Computed values

Task: estimate the DFT (r2SCAN) result for Mn2RhGe (P4/mmm).
Answer: density 8.361 g/cm³, mean distance to the nearest neighbour 2.715 Å, lattice constant a 3.845 Å, lattice constant c 3.834 Å and mean distance from the Rh site to its 12 nearest neighbours 2.716 Å

Task: estimate the HISS+SOC result for Rb2NaInF6 (I4/m).
Answer: theoretical band gap 8.90 eV